Simulation summary

At the PBE level, Li3In [I4/mmm] shows a formation energy per atom of -0.25 eV per atom.
At the r2SCAN+rVV10 level, substitutional P on the S site (site 1 of 3) in TaMoS3Se [P3m1] (1 in every 12 substituted) shows a mean density of states in a window of roughly ±0.4 eV centred on E_F of 0.342 states/eV per atom.
According to PBEsol, a neutral Bi vacancy in Laves phase KBi2 (24-atom host supercell) (remark: doubtful: the k-mesh, or the interpolation on it, may be too coarse) has a mean density of states in a window of roughly ±0.4 eV centred on E_F of 0.296 states/eV per atom.
At the PBE level, MoPt2-type VPt2(001) (d_slab = 16.8 Å) shows a mean density of states in a window of roughly ±0.2 eV centred on E_F of 1.051 states/eV per atom.